Calculated properties

Crystal  Space group  Method  Result
PaHI6  C2/m  r2SCAN+rVV10  me* (DOS) 23 mₑ; effective density of states in the conduction band at 300 K 2.8e+21 per cm³; energy distance from the lowest conduction band to the next 0.05 eV; mh 1.2 mₑ; DOS effective mass m*_DOS (holes) 1.8 mₑ; 300 K effective density of valence-band states NV 6e+19 per cm³
Nb3Sb(PO4)6  Pc  r2SCAN meta-GGA  me* (DOS) 11 mₑ; effective density of states in the conduction band at 300 K 9.8e+20 per cm³; energy distance from the lowest conduction band to the next 0.00 eV; mh 7.0 mₑ; DOS effective mass m*_DOS (holes) 5.7 mₑ; 300 K effective density of valence-band states NV 3.4e+20 per cm³
Fr3NbF8  I-42m  r2SCAN meta-GGA  me* (DOS) 7.3 mₑ; effective density of states in the conduction band at 300 K 4.9e+20 per cm³; energy distance from the lowest conduction band to the next 1.39 eV; DOS effective mass m*_DOS (holes) 36 mₑ; 300 K effective density of valence-band states NV 5.4e+21 per cm³; energy spacing of the two uppermost valence bands 0.00 eV
C2H6NO4RbS2  P2_1/c  r2SCAN+rVV10  me* (DOS) 0.60 mₑ; effective density of states in the conduction band at 300 K 1.2e+19 per cm³; energy distance from the lowest conduction band to the next 0.53 eV; mh 25 mₑ; DOS effective mass m*_DOS (holes) 18 mₑ; 300 K effective density of valence-band states NV 1.9e+21 per cm³
KTlZnCl6  P312  r2SCAN+rVV10  me* (DOS) 0.94 mₑ; effective density of states in the conduction band at 300 K 2.3e+19 per cm³; energy distance from the lowest conduction band to the next 2.67 eV; mh 5.1 mₑ; DOS effective mass m*_DOS (holes) 17 mₑ; 300 K effective density of valence-band states NV 1.8e+21 per cm³
Ag2Mg(CO3)2  C2/m  r2SCAN meta-GGA  me* (DOS) 0.53 mₑ; effective density of states in the conduction band at 300 K 9.7e+18 per cm³; energy distance from the lowest conduction band to the next 2.78 eV; mh 2.6 mₑ; DOS effective mass m*_DOS (holes) 4.7 mₑ; 300 K effective density of valence-band states NV 2.5e+20 per cm³
LiPaNSe  R-3m  r2SCAN meta-GGA  me* (DOS) 7.9 mₑ; effective density of states in the conduction band at 300 K 5.6e+20 per cm³; energy separation to the next conduction band of the same spin 0.09 eV; mh 9.1 mₑ; DOS effective mass m*_DOS (holes) 17 mₑ; 300 K effective density of valence-band states NV 1.7e+21 per cm³
SrMoO4  C2/m  r2SCAN meta-GGA  me* (DOS) 2.1 mₑ; effective density of states in the conduction band at 300 K 7.6e+19 per cm³; energy distance from the lowest conduction band to the next 0.16 eV; mh 20 mₑ; DOS effective mass m*_DOS (holes) 14 mₑ; 300 K effective density of valence-band states NV 1.4e+21 per cm³
C17H17BrN2  P-1  r2SCAN+rVV10  me* (DOS) 5.4 mₑ; effective density of states in the conduction band at 300 K 3.2e+20 per cm³; energy distance from the lowest conduction band to the next 0.00 eV; mh 15 mₑ; DOS effective mass m*_DOS (holes) 8.2 mₑ; 300 K effective density of valence-band states NV 5.9e+20 per cm³
Cd2PoSe  P-4m2  r2SCAN+rVV10  me* (DOS) 0.029 mₑ; effective density of states in the conduction band at 300 K 1.2e+17 per cm³; energy distance from the lowest conduction band to the next 2.53 eV; mh 0.47 mₑ; DOS effective mass m*_DOS (holes) 1.3 mₑ; 300 K effective density of valence-band states NV 3.6e+19 per cm³
SrAg2CoF8  P1  r2SCAN+U  me* (DOS) 7.8 mₑ; effective density of states in the conduction band at 300 K 5.5e+20 per cm³; energy separation to the next conduction band of the same spin 0.38 eV; DOS effective mass m*_DOS (holes) 30 mₑ; 300 K effective density of valence-band states NV 4.1e+21 per cm³; ΔE to next VB (same spin) 0.00 eV
CaPmCuSe3  P2_1/m  r2SCAN+rVV10  me* (DOS) 1.3 mₑ; effective density of states in the conduction band at 300 K 3.6e+19 per cm³; energy distance from the lowest conduction band to the next 0.52 eV; mh 1.1 mₑ; DOS effective mass m*_DOS (holes) 4.0 mₑ; 300 K effective density of valence-band states NV 2e+20 per cm³